DFT results

Crystal, System, Functional, Remark, Stable charge state across the Si0.75Ge0.25 band gap [e]
a Si dangling bond (backed by two Si and one Ge) with N in place of the Si near the interface of SiO2 on Si0.75Ge0.25(110) strained to Si, 0.9 Å into the Si0.75Ge0.25 from interface 2, DFT (r2SCAN), one site in one model; shallow levels aren't counted, 0.00